Calculated properties

gold cobalt nickel oxide Au3Co2NiO6 (C2/m); r2SCAN+rVV10 (remark: not the ground state; doubtful: the cell and its end members may not have kept one structure); formation energy referenced to the R-3m phases of AuCoO2 and AuNiO2 -5.332 meV atom⁻¹